Compound	Symmetry	Case	Method	Result
GaAlSSe2	Cc	-4.5% biaxial strain in the (001) plane	PBE0-1/3	theoretical bandgap 4.43 eV
Rb4Au4Se2TeS	Imm2	-	DFT (PBEsol)	E_f -0.66 eV atom⁻¹
Pb2Te3	R-3m	-	rVV10	density of states within about 0.2 eV of the Fermi energy 0.926 states/eV per atom
Ti₆InBi	P6̄m2	-	HSE06 hybrid DFT	density of states within about 0.2 eV of the Fermi energy 0.846 states/eV per atom